Calculated properties

Q: What does HSE06-D3(BJ)//r2SCAN+rVV10 give for the reaction Hf* + 4 F* + 2 SiH4(g) → Hf vacancy + HfH2F2(g) + 2 SiH3F(g) at a top Hf atom (originally bonded to 6 F) on HfF4(100) (1.52 nm² cell) (remark: r2SCAN+rVV10 missed its lab check on which materials etch)?
A: The overall reaction energy per atom removed is 5.33 eV.

Q: What does r2SCAN meta-GGA give for a (1 1 0)-oriented surface of cubic C (Fd-3m) (slab thickness 18.9 Å, 1×1 surface unit cell, geometry optimized, interplanar distance at the cut 1.26 Å, uppermost C atom)?
A: The outward displacement from the bulk site is -0.17 Å, the lateral displacement from the bulk site is 0.11 Å, the Bader charge is -0.04 e and the shortest C-C distance is 1.429 Å.

Task: estimate the r2SCAN meta-GGA result for an O atom (neighbours Ga at 1.86 Å (which has 4 O), Ga at 2.14 Å (5 O), In at 2.25 Å (4 O), In at 2.52 Å (4 O); 2.91 Å from the defect) at an O vacancy (charge +1; the missing O was bonded to 2 In, 1 Ga and 1 Zn; nearest metals In at 2.0 Å, In at 2.0 Å, Ga at 2.2 Å, Zn at 2.5 Å and Zn at 3.6 Å) in a-In–Ga–Zn–O with cation ratio In:Ga:Zn = 1:3:2 (remark: not checked against measurements; a learned potential made the glass; this form is never the stable one in HSE06).
Answer: isotropic ¹⁷O hyperfine coupling -153 MHz, principal ¹⁷O hyperfine value (smallest in size) -140 MHz, principal ¹⁷O hyperfine value (middle in size) -141 MHz and principal ¹⁷O hyperfine value (largest in size) -178 MHz

Task: estimate the HSE06 ΔSCF on r2SCAN+rVV10 geometries result for a Cl atom (in Cl3Si; bonded to Si; one of 3 alike) of reacted SiCl4 (split into Cl3Si (on O) and Cl (with no bond to the surface)) on AlN(10-10), with one OH on each top Al and one H on each top N (coverage 1.08 per nm²) (remark: not checked against measurements; the surface is metastable, as it has a lower form; other products may be lower).
Answer: core-level Cl 2p3/2 binding-energy shift (relative to Cl bonded to Si in gaseous SiCl4) -2.20 eV

Task: estimate the RPBE ΔSCF on r2SCAN+rVV10 geometries result for a surface Ti atom (bonded to 8 Si, and to I of the adsorbate; 0.1 Å above the adsorbate-free surface's top heavy atom; one of 2 alike) beside reacted SiH2I2 (split into SiH2 (on Si and Ti) and 2 × I (on Ti)) on clean C54-TiSi2(001) (at a coverage of 0.64/nm²) (remark: its lab check passed, but had no case like this; the thin slab distorts; the surface is metastable, as it has a lower form; other products may be lower).
Answer: core-level Ti 2p3/2 binding-energy shift (relative to the substrate's own line) 0.65 eV

Task: estimate the ωB97M-V/SMD//B3LYP-D4 with no outer waters result for [Ni(C2F3O2)(H2O)5]+ (solvent: water) (octahedral, triplet, ligand bound by 1 carboxyl O; ligand, in any protonation state: trifluoroacetate).
Answer: intrinsic atomic orbital charge on Ni 1.40 e, intrinsic atomic orbital charge on the trifluoroacetate ligand -0.80 e, mean intrinsic atomic orbital charge per water ligand 0.08 e, intrinsic atomic orbital charge on the most positive H 0.435 e and spin population on Ni 1.78

Q: What does r2SCAN-D4//ωB97X-D3(BJ) give for gaseous SiI(OMe)3 (name: iodotrimethoxysilane) (remark: not checked against measurements)?
A: The vertical ionization energy is 9.12 eV and the adiabatic ionization energy is 8.80 eV.

Q: What does r2SCAN meta-GGA give for a Zn atom (bonded to 4 O; 3.38 Å from the defect) at interstitial H (charge -1; as a hydroxyl; nearest metals Zn at 2.3 Å, In at 2.5 Å, In at 2.6 Å, In at 2.8 Å and In at 2.8 Å) in amorphous In-Zn oxide (In:Zn = 1:1) (remark: not checked against measurements; a learned potential made the glass; metals trap two of the electrons, and in HSE06 such forms are almost never as stable as charge +1; includes a lasting rearrangement of the glass; without the cell's charged background, about 0.2 eV higher per unit of positive charge; with the core hole its sign may differ)?
A: The initial-state Zn 1s binding-energy shift (relative to its element's mean in the defect-free film) is 0.17 eV and the initial-state Zn 1s binding-energy shift (relative to the same atom without the defect) is 0.17 eV.